short-circuited Ru(0001)/Hf$_{0.5}$Zr$_{0.5}$O$_{2}$(111)/Ru(0001) capacitor with a polar Pca2_1 film, 6 cation planes thick, ordered alloy, hcp Ru strained to fit the film, abrupt single-domain model, polarization counted from cubic fluorite, with Y in place of all the outermost cations and 1/2 O removed for each outermost cation at its top interface, polarized toward the top interface / PBEsol on r2SCAN+rVV10 geometries (remark: not checked against measurements) / out-of-plane electric field in the film (negative if it opposes the polarization) 1.8 MV/cm
dissociation of adsorbed MoCl$_{2}$ into adsorbed MoCl and Cl on I-precovered Mo(110) (6.2 I atoms per nm²), A = 1.12 nm² / optB88-vdW//rev-vdW-DF2 (remark: this method puts whole depositions too far uphill) / reaction energy (each species adsorbed separately) -0.51 eV
amorphous In-Ga-Zn-O (In:Ga:Zn = 3:1:2), O atom (bonded to 4 In at 2.08 to 2.27 Å), undefected host, quenched structure no. 7 / HSE06 on r2SCAN geometries (remark: such values missed their lab check; a learned potential made the glass) / quadrupole coupling C_Q of ¹⁷O 4.71 MHz
diamond cubic Si (space group Fd-3m), vacancy of Si next to interstitial O, in its lowest form at each charge / DD-r2SCAN / relaxation volume (charge -1, Fermi level at the valence band top) -11.3 Å³ / relaxation volume (charge -1, Fermi level at the conduction band bottom) -8.5 Å³ / slope of the formation energy with tensile biaxial strain in the (001) plane (charge -1, Fermi level at the valence band top, minimum over orientations) 16 meV/% / slope of the formation energy with tensile biaxial strain in the (001) plane (charge -1, Fermi level at the valence band top, maximum over orientations) 232 meV/% / slope of the formation energy with tensile strain under uniaxial stress along [110] (charge -1, Fermi level at the valence band top, minimum over orientations) 7 meV/% / slope of the formation energy with tensile strain under uniaxial stress along [110] (charge -1, Fermi level at the valence band top, maximum over orientations) 168 meV/%
[Cu(C$_{2}$HO$_{4}$)(H$_{2}$O)$_{5}$]⁺(aq), octahedral, doublet, ligand bound by 1 carboxyl O, protonated at carboxyl O; ligand, in any protonation state: oxalate / ωB97M-V/SMD//B3LYP-D4 with no outer waters / Wiberg bond order from Cu to the ligand's carboxyl O 0.22 / lowest Wiberg bond order from Cu to water 0.07 / highest Wiberg bond order from Cu to water 0.19
monoclinic Ga$_{2}$O$_{3}$ (β phase, C2/m) with a substitutional Nb density of 9.5×10²⁰/cm³ (2.5% of the Ga lattice sites), neutral dopant in a periodic supercell, site coordinated by 6 O, undoped r2SCAN lattice parameters, C$_{s}$ site symmetry, without SOC / TASK on r2SCAN geometries (remark: not checked against measurements; its carriers are neither clearly free nor bound) / mean energy of the lowest majority-spin Nb d level in the conduction band (above the valence band edge) 4.68 eV / bottom of the lowest majority-spin Nb d level in the conduction band (above the valence band edge) 4.63 eV / top of the lowest majority-spin Nb d level in the conduction band (above the valence band edge) 4.72 eV / filling of the lowest majority-spin Nb d level in the conduction band 64 % / share on Nb of the lowest majority-spin Nb d level in the conduction band 72 %
reaction of HF with In(OH)F(H$_{2}$O)–NHIn(OH)$_{2}$(H$_{2}$O) (model compound for InN) that cleaves the In–N linkage in aqueous solution, microsolvated by 3 extra waters, 1 mol/L etchant, metal binds the entering ligand first / r2SCAN-D4/SMD//B3LYP-D4 (remark: this method missed its lab check; the change with temperature is unreliable; the metal has fewer neighbors than in many solids, so may react far more easily than its film; the metal may hold too few waters; ωB97M-V's barriers on metals are below measured ones; forms with a further bridge, which can be much lower, were left out) / log10 of the Eyring rate per bond in s⁻¹ (80 °C, 1 mol/L of etchant) 5.1
InGaZnO$_{4}$ in a low-density amorphous state at 5.53 g/cm³, In atom (with a share of the trapped electrons; neighbours O at 2.06, 2.11 and 2.14 Å; nearest metal In at 2.87 Å; 2.76 Å from the defect) at an O vacancy (charge 0; the missing O was bonded to 3 In and 1 Ga; nearest metals In at 2.2 Å, Ga at 2.2 Å, In at 2.4 Å, In at 2.8 Å and In at 3.0 Å) / r2SCAN ΔSCF (remark: not checked against measurements; a learned potential made the glass) / core-level In 3d binding-energy shift (relative to its element's mean in the defect-free film) 0.04 eV